Simulation summary

formula & space group & system & method & remark & result & experimental value \\
\hline
Hg4Mg8Te7SSe4 & P3m1 & - & MACE-MPA-0 (machine-learned potential) & - & elastic constant C44 12.71 GPa; highest zone-centre vibration of the computed cell 285.7 cm⁻¹; energy of mixing from HgMg2S2Se and HgMg2Te2Se in the P3m1 structure 1.970 meV/atom; Poisson's ratio (Hill average) 0.328; longitudinal speed of sound in a polycrystal 3.379 km/s; transverse speed of sound in a polycrystal 1.710 km/s & - \\
TiAu$_{9}$ & C2/m, #12 & (010)-oriented surface, 6.0 Å slab & HSE & - & density of states within about 0.2 eV of the Fermi level 0.349 states/eV per atom & - \\
HfNb$_{7}$C$_{6}$Si$_{2}$ & P3m1, #156 & - & r²SCAN & - & density of states within about 0.4 eV of the Fermi level 0.390 states/eV per atom & - \\
CuCd2InS4 & Fmm2 & - & HSE & - & calculated band gap 1.53 eV & - \\
Ba$_{2}$MgAl$_{3}$Ge$_{4}$ & P$\bar{4}$m2, #115 & - & DFT-LDA & - & density of states within about 0.4 eV of the Fermi level 0.307 states/eV per atom & - \\
RuRhPt$_{2}$Al$_{4}$ & P4mm, #99 & Va$_{\mathrm{Al}}^{×}$ (next to 6 Al, 4 Pt and 4 Ru), 32-atom cell, chemical potentials of the pure elements & AM05 & doubtful: it includes the strain energy of another functional's geometry & defect formation energy 3.33 eV & - \\
La$_{3}$Pt$_{2}$In$_{3}$ & P$\bar{6}$2m, #189 & (10$\bar{1}$0)-oriented surface, 20.2 Å slab & optPBE-vdW & doubtful & density of states within about 0.2 eV of the Fermi level 0.737 states/eV per atom & - \\
Ti5Cu2Al3 & P-1 & neutral Ti-on-Al antisite (next to 3 Al, 1 Cu and 8 Ti), 30-atom cell, from the pure elements & HSE & doubtful: it includes the strain energy of another functional's geometry & defect formation energy 1.23 eV & - \\
alpha-B & R-3m & Li substituting for B (6-fold site), 1 in 48 & HSE & - & calculated widest gap near the Fermi level 0.798 eV; calculated gap between filled and empty levels 0.798 eV & undoped B (β-B, R-3m): band gap 1.5 eV \\
Ir$_{3}$Se$_{2}$Te$_{4}$ & C2/m, #12 & - & N12 & - & density of states within about 0.2 eV of the Fermi level 0.195 states/eV per atom & - \\
Y$_{2}$GaTe & Cmcm, #63 & (001)-oriented surface, 10.3 Å slab & MS-PBEl & doubtful: it includes the strain energy of another functional's geometry & surface energy 1.01 J/m² & - \\
Hf$_{6}$Zn$_{7}$ & R$\bar{3}$m, #166 & (10$\bar{1}$1)-oriented surface, 13.3 Å slab & GGA-PBEsol & - & surface energy 2.00 J/m² & - \\